At the rev-vdW-DF2 level, CsCl-type TlBr (No. 221) shows a TO phonon frequency at Γ of 41.3 cm^-1. When it is measured, the zone-centre TO phonon is 5.6 meV (CsCl type, 4 K).